{"formula": "single copper adatom on aluminum (111) subjected to 1.5% in-plane biaxial compression", "xc": "PBEsol", "remark": "the same calculation in r2SCAN+rVV10 missed its lab check on metal adatoms", "E_ads (vs. isolated atom, negative = bound) [eV]": -3.131}
{"formula": "a single Sb adatom on W(110)", "xc": "PBEsol", "remark": "not checked against measurements", "E_ads (vs. isolated atom, negative = bound) [eV]": -5.155}
{"formula": "single Si adatom on Si(100)-(2×1), with one H on each dimer atom", "xc": "PBEsol", "remark": "not checked against measurements; the adatom is metastable, as it's lower once it enters or rearranges the surface; it has partly or wholly broken a bond of the surface", "E_ads (vs. isolated atom, negative = bound) [eV]": -3.109}
{"formula": "a single Ta adatom on Cu(110) under 3% of biaxial compression", "xc": "RPBE", "remark": "the same calculation in r2SCAN+rVV10 missed its lab check on metal adatoms; the adatom is metastable, as it's lower once it enters or rearranges the surface; the adatom is partly embedded, or the surface buckles under it", "E_ads (vs. isolated atom, negative = bound) [eV]": -4.955}
{"formula": "a single Al adatom on Ru(10-10)", "xc": "r2SCAN+rVV10", "remark": "this method missed its lab check on metal adatoms; the slab's magnetism may be an artefact", "E_ads (vs. isolated atom, negative = bound) [eV]": -5.032}
{"formula": "isolated tungsten adatom on the (111) surface of gold subjected to 1.5% tensile biaxial strain", "xc": "RPBE", "remark": "the same calculation in r2SCAN+rVV10 missed its lab check on metal adatoms; the adatom is metastable, as it's lower once it enters or rearranges the surface", "E_ads (vs. isolated atom, negative = bound) [eV]": -2.811}
{"formula": "a single Pt adatom on monolayer h-BN under 3% of biaxial tension", "xc": "rev-vdW-DF2", "remark": "the same calculation in r2SCAN+rVV10 missed its lab check on metal adatoms", "E_ads (vs. isolated atom, negative = bound) [eV]": -2.015}